## In-Ga-O in the amorphous phase (In:Ga at. ratio 1:5), O atom (bonded to 3 In and 1 Ga at 2.01 to 2.27 Å), sample 8, generated by quenching, no defect introduced
r²SCAN with semicore states results
remark: such values missed their lab check; a learned potential made the glass
C_Q(¹⁷O): 2.82 MHz

## amorphous In-Ga-Zn oxide (In:Ga:Zn = 3:2:1), O atom (bonded to 1 In, 1 Ga and 1 Zn at 1.91 to 2.22 Å), defect-free, quenched sample 6
LAK on r²SCAN geometries results
remark: such values missed their lab check; a learned potential made the glass
C_Q(¹⁷O): 3.84 MHz

## amorphous In-Ga-Zn oxide (In:Ga:Zn = 1:4:1), O atom (of a hydroxyl; neighbours Ga at 1.87 Å (which has 4 O), In at 2.24 Å (6 O), Zn at 2.49 Å (4 O); H at 0.973 Å; 0.97 Å from the defect) at interstitial H (charge +1; as a hydroxyl; nearest metals Ga at 2.3 Å, Ga at 2.6 Å, In at 2.7 Å, Zn at 3.0 Å and Ga at 3.2 Å)
r2SCAN results
remark: such values missed their lab check; a learned potential made the glass; the sign means little, as η is near 1
C_Q(¹⁷O): -5.14 MHz
quadrupolar asymmetry parameter ηQ: 0.93

## amorphous In-Zn oxide (In:Zn = 1:5), O atom (bonded to 4 Zn; 3.27 Å from the defect) at an O vacancy with one H 3.5 Å away (charge -1; as H on metal; the missing O was bonded to 1 In and 3 Zn; the metals nearest to the vacant site are In at 1.6 Å, Zn at 1.9 Å, Zn at 2.6 Å, Zn at 2.6 Å and Zn at 3.0 Å)
HSE06 on r²SCAN geometries results
remark: such values missed their lab check; a learned potential made the glass; metals trap two of the electrons, and in HSE06 such forms are almost never as stable as charge +1; includes a lasting rearrangement of the glass
C_Q(¹⁷O): 3.16 MHz

## amorphous In-Zn oxide (In:Zn = 5:1), O atom (bonded to 2 In and 2 Zn at 1.98 to 2.40 Å), defect-free, quenched sample 7
LAK on r²SCAN geometries results
remark: such values missed their lab check; a learned potential made the glass; the sign means little, as η is near 1
C_Q(¹⁷O): 2.12 MHz

## amorphous InGaZnO4, O atom (bonded to 2 In and 2 Zn; 2.74 Å from the defect) at an O vacancy holding one H (charge -1; as H on metal; the missing O was bonded to 3 In and 1 Zn; nearest metals In at 1.7 Å, Zn at 1.7 Å, In at 2.1 Å, In at 2.5 Å and Ga at 3.6 Å)
r2SCAN results
remark: such values missed their lab check; a learned potential made the glass; it may ionize in a larger cell; metals trap two of the electrons, and in HSE06 such forms are almost never as stable as charge +1
C_Q(¹⁷O): 3.46 MHz
quadrupolar asymmetry parameter ηQ: 0.84

## amorphous Ga2O3, O atom (bonded to 3 Ga; 2.67 Å from the defect) (the lower in coupling of 2 such) at an O vacancy holding two H (charge 0; as two H on metals; the missing O was bonded to 3 Ga; nearest metals Ga at 1.8 Å, Ga at 1.9 Å, Ga at 2.0 Å, Ga at 2.8 Å and Ga at 3.2 Å)
r2SCAN results
remark: such values missed their lab check; a learned potential made the glass
C_Q(¹⁷O): 4.85 MHz
quadrupolar asymmetry parameter ηQ: 0.55

## amorphous In-Ga-Zn-O (In:Ga:Zn = 2:3:1), O atom (bonded to 1 In and 2 Ga at 1.84 to 2.19 Å), sample 6, generated by quenching, no defect introduced
LAK on r²SCAN geometries results
remark: such values missed their lab check; a learned potential made the glass
C_Q(¹⁷O): 4.66 MHz

## amorphous In-Ga-Zn oxide (In:Ga:Zn = 1:2:1), O atom (bonded to 1 In and 3 Zn; 3.52 Å from the defect) at an O vacancy (charge 0; the missing O was bonded to 2 In, 1 Ga and 1 Zn; nearest metals Zn at 1.7 Å, In at 2.1 Å, In at 2.1 Å, Ga at 2.5 Å and In at 3.3 Å)
HSE06 on r²SCAN geometries results
remark: such values missed their lab check; a learned potential made the glass
C_Q(¹⁷O): 2.45 MHz

## Ga-Zn-O in the amorphous phase (Ga:Zn at. ratio 1:5), O atom (bonded to 1 Ga and 2 Zn; 3.77 Å from the defect) at interstitial H (charge +1; as a hydroxyl; nearest metals Ga at 2.4 Å, Zn at 2.4 Å, Zn at 2.5 Å, Ga at 2.6 Å and Zn at 2.7 Å)
r2SCAN results
remark: such values missed their lab check; a learned potential made the glass
C_Q(¹⁷O): 4.27 MHz
quadrupolar asymmetry parameter ηQ: 0.78

## Ga-Zn-O in the amorphous phase (Ga:Zn at. ratio 5:1), O atom (bonded to 2 Ga and 1 Zn at 1.79 to 1.97 Å) (the lower in coupling of 2 such), sample 3, generated by quenching, no defect introduced
LAK on r²SCAN geometries results
remark: such values missed their lab check; a learned potential made the glass
C_Q(¹⁷O): 4.25 MHz

## amorphous In-Zn oxide (In:Zn = 2:1), O atom (neighbours Zn at 2.02 Å (which has 3 O), In at 2.16 Å (5 O), In at 2.20 Å (6 O), In at 2.24 Å (6 O); 3.2 Å from the defect) at interstitial H (charge -1; as H on metal; nearest metals Zn at 1.6 Å, Zn at 1.7 Å, In at 2.9 Å, In at 3.3 Å and Zn at 3.6 Å)
LAK on r²SCAN geometries results
remark: such values missed their lab check; a learned potential made the glass; usually not the lowest form at this charge; includes a lasting rearrangement of the glass
C_Q(¹⁷O): -1.81 MHz
quadrupolar asymmetry parameter ηQ: 0.70

## In-Ga-O in the amorphous phase (In:Ga at. ratio 2:1), O atom (bonded to 2 In and 1 Ga; 3.09 Å from the defect) at interstitial H (charge -1; as H on metal; nearest metals In at 1.8 Å, In at 2.3 Å, Ga at 2.5 Å, In at 3.2 Å and Ga at 3.5 Å)
HSE06 on r²SCAN geometries results
remark: such values missed their lab check; a learned potential made the glass; usually not the lowest form at this charge
C_Q(¹⁷O): 5.10 MHz

## In-Ga-O in the amorphous phase (In:Ga at. ratio 1:2), O atom (bonded to 1 In and 2 Ga; 2.41 Å from the defect) at an O vacancy with two H 3.5 and 4.1 Å away (charge 0; as two H on metals; the missing O was bonded to 1 In and 2 Ga; the metals nearest to the vacant site are Ga at 2.0 Å, In at 2.0 Å, Ga at 2.3 Å, In at 3.0 Å and In at 3.5 Å)
r2SCAN results
remark: such values missed their lab check; a learned potential made the glass
C_Q(¹⁷O): 6.20 MHz
quadrupolar asymmetry parameter ηQ: 0.17

## amorphous In-Zn oxide (In:Zn = 1:2), O atom (bonded to 3 In and 1 Zn; 3.22 Å from the defect) at an O vacancy with two H 4.3 Å away (charge 0; as two H on metals; the missing O was bonded to 4 In; the metals nearest to the vacant site are In at 2.2 Å, In at 2.7 Å, In at 2.7 Å, In at 2.9 Å and Zn at 3.0 Å)
HSE06 on r²SCAN geometries results
remark: such values missed their lab check; a learned potential made the glass; includes a lasting rearrangement of the glass
C_Q(¹⁷O): 2.21 MHz

## amorphous In-Ga-Zn-O (In:Ga:Zn = 2:1:3), O atom (neighbours Zn at 1.98 Å (which has 4 O), Zn at 1.98 Å (4 O), Zn at 2.09 Å (4 O), In at 2.10 Å (5 O); 2.54 Å from the defect) at an O vacancy (charge +2; the missing O was bonded to 1 In, 1 Ga and 2 Zn; nearest metals Zn at 2.1 Å, Zn at 2.3 Å, In at 2.4 Å, Ga at 2.4 Å and Zn at 3.3 Å)
r2SCAN results
remark: such values missed their lab check; a learned potential made the glass
C_Q(¹⁷O): 4.05 MHz
quadrupolar asymmetry parameter ηQ: 0.54

## amorphous In-Ga-Zn-O (In:Ga:Zn = 1:3:6), O atom (bonded to 1 In, 1 Ga and 1 Zn; 2.71 Å from the defect) at an O vacancy holding two H (charge +2; as one H on metal and a hydroxyl; the missing O was bonded to 3 In and 1 Zn; nearest metals In at 2.2 Å, In at 2.4 Å, Zn at 2.5 Å, In at 3.1 Å and In at 3.2 Å)
r2SCAN results
remark: such values missed their lab check; a learned potential made the glass
C_Q(¹⁷O): 3.41 MHz
quadrupolar asymmetry parameter ηQ: 0.40

## Ga-Zn-O in the amorphous phase (Ga:Zn at. ratio 2:1), O atom (bonded to 3 Ga; 3.63 Å from the defect) at interstitial H (charge -1; as a hydroxyl; nearest metals Ga at 2.4 Å, Zn at 2.5 Å, Zn at 2.7 Å, Ga at 3.2 Å and Ga at 3.2 Å)
HSE06 on r²SCAN geometries results
remark: such values missed their lab check; a learned potential made the glass; metals trap two of the electrons
C_Q(¹⁷O): 6.23 MHz

## amorphous In-Ga oxide (In:Ga = 3:1), O atom (bonded to 2 In and 1 Ga at 1.82 to 2.17 Å) (the higher in coupling of 2 such), defect-free, quenched sample 6
r²SCAN with semicore states results
remark: such values missed their lab check; a learned potential made the glass
C_Q(¹⁷O): 6.24 MHz

## amorphous Ga-Zn oxide (Ga:Zn = 1:1), O atom (bonded to 3 Zn at 1.89 to 1.91 Å), defect-free, quenched sample 3
r²SCAN with semicore states results
remark: such values missed their lab check; a learned potential made the glass
C_Q(¹⁷O): 5.20 MHz

## amorphous Ga-Zn oxide (Ga:Zn = 1:2), O atom (bonded to 1 Ga and 3 Zn at 1.84 to 2.28 Å), defect-free, quenched sample 3
r²SCAN with semicore states results
remark: such values missed their lab check; a learned potential made the glass
C_Q(¹⁷O): 2.43 MHz

## amorphous In-Ga-Zn oxide (In:Ga:Zn = 4:1:1), O atom (bonded to 3 In; to 3 In and 1 Ga without the defect; 2.87 Å from the defect) at an O vacancy with one H 4.2 Å away (charge -1; as H on metal; the missing O was bonded to 1 In and 2 Ga; the metals nearest to the vacant site are Zn at 1.7 Å, In at 1.8 Å, In at 2.3 Å, In at 2.4 Å and Ga at 3.5 Å)
HSE06 on r²SCAN geometries results
remark: such values missed their lab check; a learned potential made the glass; metals trap two of the electrons, and in HSE06 such forms are almost never as stable as charge +1; the sign means little, as η is near 1
C_Q(¹⁷O): 3.35 MHz

## In2O3 in the amorphous phase, O atom (bonded to 3 In; 2.92 Å from the defect) at an O vacancy with one H 3.8 Å away (charge -1; as H on metal; the missing O was bonded to 3 In; the metals nearest to the vacant site are In at 1.8 Å, In at 1.9 Å, In at 2.2 Å, In at 3.5 Å and In at 3.5 Å)
r2SCAN results
remark: such values missed their lab check; a learned potential made the glass; it may ionize in a larger cell; metals trap two of the electrons, and in HSE06 such forms are almost never as stable as charge +1
C_Q(¹⁷O): 5.26 MHz
quadrupolar asymmetry parameter ηQ: 0.53